Calculated properties

triclinic TlHSeO3 (space group P-1) / r²SCAN / average QTAIM charge of Tl 0.83 e / average QTAIM charge of H 0.64 e / average QTAIM charge of Se 2.00 e / average QTAIM charge of O -1.15 e